Computed values

ZnO, Ag–F complex (Ag(Zn)–F(O)), charge +1, spin 1/2, about Cs symmetry, nucleus: Zn with 4 O at 1.96 to 1.99 Å, 3.25 Å from the atom with the most spin, mean of 2 alike; r2SCAN on HSE06 geometries; CQ(⁶⁷Zn): 4.68 MHz; atomic spin population (Voronoi partitioning): 0.003 electrons
alpha-Al2O3 [R-3c], Hf on Al's site next to Zn on Al's site, charge -1, spin 1/2, about C1 symmetry, nucleus: Zn with 6 O at 1.91 to 2.25 Å, part of the defect, 2.82 Å from the atom with the most spin; r2SCAN on HSE06 geometries; CQ(⁶⁷Zn): 17.7 MHz; atomic spin population (Voronoi partitioning): 0.008 electrons
rutile GeO2 [P42/mnm], Zn on Ge's site, charge +1, spin 3/2, about C2h symmetry, nucleus: Zn with 6 O at 1.95 to 2.06 Å, part of the defect, 2.06 Å from the atom with the most spin; r2SCAN on HSE06 geometries; CQ(⁶⁷Zn): -12.9 MHz; atomic spin population (Voronoi partitioning): 0.177 electrons
cassiterite (SnO2), Zn–H complex (Zn(Sn)–H(i)), charge 0, spin 1/2, about C1 symmetry, nucleus: Zn with 4 O at 1.95 to 2.18 Å, part of the defect, 2.35 Å from the atom with the most spin; HSE06; CQ(⁶⁷Zn): 24.0 MHz; EFG asymmetry parameter η: 0.55; atomic spin population (Voronoi partitioning): -0.003 electrons; spin-up minus spin-down s occupation in the atom's PAW sphere: -0.001 electrons; Np↑ − Np↓ in the atom's PAW sphere: -0.002 electrons
bixbyite In2O3, F–Zn complex (F(O)–Zn(In)), charge +1, spin 1/2, on the In site with 6 O at a mean 2.19 Å, about C1 symmetry, nucleus: Zn with 5 O at 2.04 to 2.12 Å, part of the defect, 2.06 Å from the atom with the most spin; PBEsol on HSE06 geometries; CQ(⁶⁷Zn): 13.5 MHz; atomic spin population (Voronoi partitioning): 0.060 electrons
Si, S–Zn complex (S(Si)–Zn(Si)), charge +1, spin 1/2, about Cs symmetry, nucleus: Zn with 3 Si at 2.34 to 2.41 Å and 1 S at 2.59 Å, part of the defect, 2.41 Å from the atom with the most spin; HSE06 (remark: probably depends on the cell's size; the sign means little, as η is near 1); CQ(⁶⁷Zn): -39.0 MHz; EFG asymmetry parameter η: 0.93
beta-Ga2O3 [C2/m], Zn on Ga's site next to a vacancy of O, charge 0, spin 1/2, on the O site with 3 Ga at a mean 1.91 Å and the Ga site with 6 O at a mean 2.00 Å, about C1 symmetry, nucleus: Zn with 5 O at 1.96 to 2.16 Å, part of the defect, 3.38 Å from the atom with the most spin; HSE06 (remark: this charge is never the stable one); CQ(⁶⁷Zn): 28.3 MHz; EFG asymmetry parameter η: 0.38; atomic spin population (Voronoi partitioning): 0.064 electrons; spin-up minus spin-down s occupation in the atom's PAW sphere: 0.003 electrons; Np↑ − Np↓ in the atom's PAW sphere: 0.005 electrons; d contribution to the site's PAW-sphere spin magnetisation: 0.008 electrons
InGaZnO4 [P2/m], N–N complex (N(O)–N(O)), Ga and Zn ordered in rows, charge +2, spin 1, on the O site with 2 Ga and 2 Zn at a mean 1.99 Å and the O site with 3 In and 1 Zn at a mean 2.12 Å, about C1 symmetry, nucleus: Zn with 3 O at 1.96 to 2.00 Å and 1 N at 2.08 Å, 2.83 Å from the atom with the most spin; HSE06 (remark: the ground state is unsure); CQ(⁶⁷Zn): 13.4 MHz; EFG asymmetry parameter η: 0.49; atomic spin population (Voronoi partitioning): 0.051 electrons; spin-up minus spin-down s occupation in the atom's PAW sphere: 0.014 electrons; Np↑ − Np↓ in the atom's PAW sphere: 0.020 electrons; d contribution to the site's PAW-sphere spin magnetisation: 0.014 electrons